RPBE//r²SCAN+rVV10 gives the reaction Cl* + H* → HCl(g) (recombinative desorption) at two neighbouring rebonded atoms at a step's foot (Ge-Cl and Ge-H) on otherwise bare Si(001)-2×1 surface with rebonded SB-type steps (surface cell area 4.73 nm²) (remark: r2SCAN+rVV10 missed its lab check on barriers; a structure isn't fully relaxed; no saddle was found; the steps were kept buckled, though a level form with spins is lower in some methods) an activation energy of 1.47 eV. r²SCAN+rVV10 gives the reaction O-H* + SiH3(NSi2H6) → O-SiH3* + disilazane (first ligand exchange) on SiO2(101) surface (α-cristobalite) bearing 4.9 OH/nm² as single silanols (surface cell area 1.63 nm²) (remark: this method missed its lab check on barriers) an activation energy from the adsorbed state of 0.81 eV, a transition-state energy relative to the separated reactants of 0.30 eV, a reverse barrier from the adsorbed products of 1.22 eV and an energetic span of the reaction path, desorption included (largest rise from any state to a later one) of 0.81 eV. r²SCAN+rVV10 gives the reaction O-H* + Hf(NMe2)4 → O-Hf(NMe2)3* + HNMe2 (first ligand exchange) on hydroxylated monoclinic-phase HfO2 (001), bridging OH site density 7.6 per nm² (surface cell area 1.06 nm²) (remark: this method missed its lab check on barriers; a barrierless path may exist; a lower path may exist; crowded by its periodic images) an activation energy from the adsorbed state of 0.10 eV, a transition-state energy relative to the separated reactants of -2.31 eV and a reverse barrier from the adsorbed products of 0.34 eV. ωB97M-V//r²SCAN+rVV10 predicts that the ligand transfer F* + CCl4 → Cl* + CFCl3, which hands Cl to a top Zr atom (originally bonded to 6 F) on (100) surface of β-ZrF4 (surface unit cell of 1.54 nm²) (remark: r2SCAN+rVV10 missed its lab check on barriers; this method's largest rise lies between other states) has an activation energy from the adsorbed state of 0.63 eV, a transition-state energy relative to the separated reactants of 0.09 eV, a reverse reaction barrier with an intermediate as the initial state of 0.31 eV and an effective barrier including desorption, defined as the largest rise from any state to a later state of 0.73 eV. r²SCAN+rVV10 predicts that the etch step (*N)2(*NH)SiF + HF(g) → (*N)2SiF2···*NH2 (HF adding across the Si-N back bond (to *NH)) on β-Si3N4(0001) surface with 6.0 OH groups and 6.0 NH groups per nm² (1.50 nm² supercell) (remark: this method missed its lab check on barriers; the surface is metastable, as it has a lower form) has an activation energy from the adsorbed state of 1.13 eV, a transition-state energy relative to the separated reactants of 0.65 eV and a reverse barrier of 0.41 eV. rev-vdW-DF2//r²SCAN+rVV10 predicts that the reaction O-H* + Ru(EtCp)2 → O-Ru(EtCp)* + EtCpH (Ru(EtCp)2 = bis(ethylcyclopentadienyl)ruthenium) on a-TiO2 with a surface OH coverage of 4.1 per nm² (1.46 nm² surface unit cell) (remark: r2SCAN+rVV10 missed its lab check on barriers; one patch of a glass that a learned potential made) has an activation barrier from the adsorbed state of 1.55 eV and a transition-state energy relative to the separated reactants of 0.45 eV. RPBE//r²SCAN+rVV10 gives the reaction O-H* + SiH2I2 → O-SiH2I* + HI (first ligand exchange) on hydroxylated α-Al2O3(0001), with 15.3 bridging OH per nm² (1.37 nm² cell) (remark: r2SCAN+rVV10 missed its lab check on barriers; the saddle covers only part of the step) an activation energy referenced to an intermediate of 0.23 eV, a transition-state energy relative to the separated reactants of 0.57 eV and an energetic span of the reaction path, desorption included (largest rise from any state to a later one) of 0.71 eV. optB88-vdW//r²SCAN+rVV10 gives the reaction [C2H3O2]* + MoF6 → F* + [C2H3O2]MoF5* at a full inhibitor layer of acetic acid (bound by AcOH → C2H3O2* + ½ H2; 7.4 per nm²), less one molecule per cell, on clean (110) facet of W (1.48 nm² surface unit cell) (remark: not checked against measurements; from a constrained structure, not a true saddle; its electronic state is in doubt; the adsorbed precursor is ionized, so this holds only at about one per cell) an activation barrier from the adsorbed state of 3.07 eV.